DFT results

Q: What does optB88-vdW give for tetragonal AgCuAl2Te4 [I-42m]?
A: The electron effective mass is 0.08 m_e.

Task: estimate the MGGAC result for LiScO2 [I-42d].
Answer: electron effective mass 1.00 m_e

Q: What does r2SCAN+D3(BJ)-ATM give for monoclinic MgCdZn2Se2S2 [C2]?
A: The electron effective mass is 0.18 m_e.

Q: What does PBEsol give for ZnCdAl2As2O2 [P21]?
A: The electron effective mass is 0.10 m_e.